{"compound": "Mo12Pt2AgAl", "space_group": "P2/m, no. 10", "system": "biaxially strained by -3% in the (010) plane, cell otherwise fixed", "method": "EAM (force field)", "strain energy [meV atom⁻¹]": 53.63, "average in-plane stress (tensile positive) [GPa]": -18.65}